Computed values

According to HSE06, trigonal Pb5CdSeTe5 in P3m1 has a density of 7.939 g/cm³, a mean distance to the nearest neighbour of 3.145 Å, a lattice constant a of 4.514 Å, a lattice constant c of 22.11 Å and a mean distance from the Cd site to its 6 nearest neighbours of 3.027 Å.
At the r2SCAN level, tetragonal Mo2Ru in I4/mmm shows a density of 10.67 g/cm³, a mean distance to the nearest neighbour of 2.672 Å, a lattice constant a of 3.138 Å, a lattice constant c of 9.258 Å and a mean distance from the Mo site to its 14 nearest neighbours of 2.877 Å.
At the r2SCAN level, hexagonal RuAl3 in P6_3/mmc shows a density of 4.965 g/cm³, a mean distance to the nearest neighbour of 2.520 Å, a lattice constant a of 4.207 Å, a lattice constant c of 7.945 Å and a mean distance from the Ru site to its 11 nearest neighbours of 2.656 Å.
According to PBEsol, Nb2CrMn3Ir6 in C2/m (remark: doubtful) has a density of 15.70 g/cm³, a mean distance to the nearest neighbour of 2.629 Å, a lattice constant a of 9.227 Å, a lattice constant b of 5.423 Å, a lattice constant c of 6.580 Å and a β of the conventional cell of 91.43 °.
According to r2SCAN, orthorhombic Mo5Sn in Cmmm has a density of 10.12 g/cm³, a mean distance to the nearest neighbour of 2.726 Å, a lattice constant a of 4.480 Å, a lattice constant b of 13.48 Å, a lattice constant c of 3.251 Å and a mean distance from the Mo site to its first shell of neighbours of 2.923 Å.
According to PBEsol, MnCrAl6 in P4/mmm has a density of 4.013 g/cm³, a mean distance to the nearest neighbour of 2.651 Å, a lattice constant a of 3.750 Å, a lattice constant c of 7.913 Å and a mean distance from the Mn site to its 12 nearest neighbours of 2.698 Å.
At the r2SCAN level, MoAl8 in I4/mmm shows a density of 3.684 g/cm³, a mean distance to the nearest neighbour of 2.725 Å, a lattice constant a of 8.706 Å, a lattice constant c of 3.709 Å and a mean distance from the Mo site to its 12 nearest neighbours of 2.759 Å.
According to r2SCAN, monoclinic Cu2ZnSnS2Se2 in C2 has a density of 5.174 g/cm³, a mean distance to the nearest neighbour of 2.348 Å, a lattice constant a of 12.44 Å, a lattice constant b of 5.536 Å, a lattice constant c of 5.550 Å and a β of the conventional cell of 116.4 °.
At the r2SCAN level, tetragonal LaY4Cd5 in P4/mmm shows a density of 6.528 g/cm³, a mean distance to the nearest neighbour of 3.243 Å, a lattice constant a of 3.758 Å, a lattice constant c of 19.03 Å and a mean distance from the Cd site to its first shell of neighbours of 3.363 Å.
At the r2SCAN+rVV10 level, trigonal ZrW4Se10 in P-3m1 shows a density of 8.359 g/cm³, a mean distance to the nearest neighbour of 2.571 Å, a lattice constant a of 3.433 Å, a lattice constant c of 31.46 Å and a mean distance from the W site to its 6 nearest neighbours of 2.556 Å.
At the PBEsol level, tetragonal FeIr4AgGa2 in P4/mmm shows a density of 15.87 g/cm³, a mean distance to the nearest neighbour of 2.605 Å, a lattice constant a of 4.225 Å, a lattice constant c of 6.286 Å and a mean distance from the Ir site to its 14 nearest neighbours of 2.808 Å.
According to HSE06, Cs2Na2HfSe4 in C222 has a density of 3.876 g/cm³, a mean distance to the nearest neighbour of 2.882 Å, a lattice constant a of 6.899 Å, a lattice constant b of 14.58 Å, a lattice constant c of 6.866 Å and a mean distance from the Se site to its 3 nearest neighbours of 2.757 Å.
According to r2SCAN, cubic Pd3Ga in Pm-3m has a density of 10.98 g/cm³, a mean distance to the nearest neighbour of 2.750 Å, a lattice constant a of 3.889 Å and a mean distance from the Ga site to its 12 nearest neighbours of 2.750 Å.
At the r2SCAN level, monoclinic Ta6O in C2/m shows a density of 15.97 g/cm³, a mean distance to the nearest neighbour of 2.280 Å, a lattice constant a of 9.411 Å, a lattice constant b of 11.28 Å, a lattice constant c of 5.116 Å and a β of the conventional cell of 122.5 °.
According to r2SCAN, Ga2AlAs2P in Imm2 has a density of 4.378 g/cm³, a mean distance to the nearest neighbour of 2.398 Å, a lattice constant a of 3.963 Å, a lattice constant b of 11.88 Å, a lattice constant c of 5.594 Å and a mean distance from the As site to its 4 nearest neighbours of 2.449 Å.
At the r2SCAN level, tetragonal Sr2MnNbO6 in I4/m shows a density of 5.568 g/cm³, a mean distance to the nearest neighbour of 2.082 Å, a lattice constant a of 5.461 Å, a lattice constant c of 8.383 Å and a shortest distance from Nb to another atom of 1.971 Å.